DFT results

formula; space group; theory; result
(001) KNaCu₂TeS surface; No. 59; DFT (r2SCAN); ionization energy 3.84 eV
TaW₂Mo; No. 51; DFT (r2SCAN); V/N 16.3 Å³ per atom
BaVO₃; No. 127; hybrid DFT (HSE06); E_f -2.83 eV per atom
ScNiCu; No. 107; DFT (r2SCAN); "density ρ 6.49 g cm⁻³; cohesive energy Ec 4.44 eV per atom; total DOS at the Fermi energy 0.704 per eV per atom"